Calculated properties

BaCuF4 (space group Cmc2_1, no. 36) was studied in r2SCAN+rVV10, where its bulk modulus equals 65 GPa.
Within r2SCAN, KBH4 (space group R3m, no. 160) (no spin) is found to have a bulk modulus of 12 GPa.